Simulation summary

Li2NbVF6 (R3); DFT (r2SCAN) (remark: doubtful: it includes the strain energy of another functional's geometry); mixing energy relative to LiVF3 and LiNbF3 in the R3c structure 266.3 meV per atom